Computed values

We ran r2SCAN+rVV10 on C1 F5 N1 O1 S1 in P-1, no. 2 and found that its shear modulus is 5 GPa and its Young's modulus is 14 GPa.
We ran DFT (r2SCAN) on H1 Se1 Y1 in P-6m2, no. 187 and found that its shear modulus is 67 GPa and its Young's modulus is 160 GPa.
When Al1 Cu1 Hg2 Se4 in I-42m, no. 121 is calculated with r2SCAN+rVV10, the shear modulus is 18 GPa and the Young's modulus is 50 GPa.
When γ-MoC in P-6m2, no. 187 is calculated with r2SCAN+rVV10, the shear modulus is 258 GPa and the Young's modulus is 628 GPa.
When Ag1 F6 U1 in P4_2/mcm, no. 132 is calculated with DFT (r2SCAN), the shear modulus is 5 GPa and the Young's modulus is 15 GPa.
When K6 Mn1 Te4 in P6_3mc, no. 186 is calculated with r2SCAN+rVV10, the shear modulus is 8 GPa and the Young's modulus is 21 GPa.
We ran DFT (PBEsol) on Ta1 Zn3 in Pm-3m, no. 221 and found that its shear modulus is 83 GPa and its Young's modulus is 211 GPa.
When As1 Bi1 Cd2 O6 in Cmc2_1, no. 36 is calculated with DFT (PBEsol), the shear modulus is 28 GPa and the Young's modulus is 76 GPa.
We ran DFT (r2SCAN) on N8 Ti7 Zr1 in Fm-3m, no. 225 and found that its shear modulus is 190 GPa and its Young's modulus is 468 GPa.
We ran DFT (r2SCAN) on C2 Nb2 Ti1 in R-3m, no. 166 and found that its shear modulus is 141 GPa and its Young's modulus is 353 GPa.
When Mg1 N2 Zr1 in I4_1/amd, no. 141 is calculated with DFT-LDA, the shear modulus is 146 GPa and the Young's modulus is 355 GPa.
We ran r2SCAN+rVV10 on Cs2(NO2)(NO3) in Ima2 and found that its shear modulus is 10 GPa and its Young's modulus is 26 GPa.
When Mo7 Rh1 Se16 in P1, no. 1 is calculated with r2SCAN+rVV10, the shear modulus is 28 GPa and the Young's modulus is 70 GPa.
When orthorhombic Li2NiO2 is calculated with DFT (r2SCAN), the shear modulus is 58 GPa and the Young's modulus is 147 GPa.
We ran r2SCAN+rVV10 on Cu2 Ga1 Sc3 in P-3m1, no. 164 and found that its shear modulus is 45 GPa and its Young's modulus is 117 GPa.
When Ca2 F6 Mn1 in P4_2/mnm, no. 136 is calculated with r2SCAN+U, the shear modulus is 26 GPa and the Young's modulus is 69 GPa.
When CaHf3N4 in I4/mmm is calculated with r2SCAN+rVV10, the shear modulus is 181 GPa and the Young's modulus is 436 GPa.
We ran DFT (r2SCAN) on WC-type VN and found that its shear modulus is 279 GPa and its Young's modulus is 664 GPa. As measured, VN (NaCl type, Fm-3m) has a shear modulus of 142 GPa and a Young's modulus of 357 GPa.
When Ca3 O12 Pb1 Ti4 in Pm, no. 6 is calculated with DFT (r2SCAN), the shear modulus is 77 GPa and the Young's modulus is 198 GPa.
When Hf2O in Pnnm is calculated with DFT (r2SCAN), the shear modulus is 119 GPa and the Young's modulus is 293 GPa.
We ran DFT (r2SCAN) on Ca3HfSi2O9 in P21/c and found that its shear modulus is 60 GPa and its Young's modulus is 152 GPa.
We ran r2SCAN+rVV10 on Ni11Ge2Te4 in P4mm and found that its shear modulus is 40 GPa and its Young's modulus is 100 GPa.
When C18 Cr1 Rh17 V36 in P-6m2, no. 187 is calculated with DFT (r2SCAN), the shear modulus is 109 GPa and the Young's modulus is 285 GPa.
When Ba1 Zn3 in Pmmn, no. 59 is calculated with r2SCAN+rVV10, the shear modulus is 19 GPa and the Young's modulus is 49 GPa.